Calculations on a surface Hf atom (bonded to 7 O; 1.6 Å below the adsorbate-free surface's top heavy atom) beside intact adsorbed acetone on surface-hydroxylated m-HfO$_2$($\bar{1}$11) (2.3 OH_t and 2.3 OH_br per nm²) (coverage 0.76 per nm²) with HSE06 ΔSCF on r2SCAN+rVV10 geometries (remark: its lab check passed, but had no case like this; a bond of the surface opens; less sure for a transition metal in a compound) yield a binding energy offset of the hafnium 4f7/2 photoemission peak from the substrate's own peak of 0.31 eV.